Simulation summary

DFT (r2SCAN) gives O on N's site next to a vacancy of N in wurtzite GaN (P63mc) (in its lowest form at each charge) (remark: not checked against measurements) a lowest principal elastic dipole moment at charge +1 and E_F = E_v (positive sign: defect expands the lattice) of -4.4 eV, an intermediate principal value of the force dipole tensor (elastic dipole, positive for dilation of the crystal) in the +1 charge state, E_F at the valence band top of -3.2 eV and a largest elastic dipole eigenvalue at charge +1, Fermi energy at the valence-band maximum (positive if the lattice expands) of 4.8 eV.
B2GP-PLYP-D3(BJ)//ωB97X-D3(BJ) predicts that the gas-phase dissociative electron attachment e⁻ + tBu-dad → (CH3)3CNCHCHN⁻ + tBu (parent molecule: 1,4-di-tert-butyl-1,4-diazabutadiene) (remark: not checked against measurements) has a 0 K thermochemical threshold energy of 2.17 eV.
harmonic transition-state theory on rev-vdW-DF2 gives the step in which adsorbed MoO2(CH3)Br and adsorbed H react to give adsorbed MoO2Br and adsorbed CH4 on Mo(110) (remark: this method missed its lab check on barriers; only an estimate, as no saddle converged) a log10 of the forward rate coefficient in s⁻¹ per surface site at 200 °C, for unit coverages of the reactants of -3.7, a log10 of the forward rate coefficient in s⁻¹ per surface site at 300 °C, for unit coverages of the reactants of -0.6, a log10 of the forward rate coefficient in s⁻¹ per surface site at 400 °C, for unit coverages of the reactants of 1.6 and a log10 of the reverse reaction rate per site in s⁻¹ at unit coverages and 300 °C of 1.2.
r²SCAN+rVV10//rev-vdW-DF2 gives the reaction Ir(MeCp)(cod)* + H* → Ir(cod)* + MeCpH* on Ir(111) (MeCpH: 1-methylcyclopentadiene, cod: 1,5-cyclooctadiene) (remark: the same calculation in rev-vdW-DF2 missed its lab check; the saddle is only one stage's, and another may be higher; DFT didn't follow the whole path) an activation barrier from reactants adsorbed at infinite separation of 0.84 eV.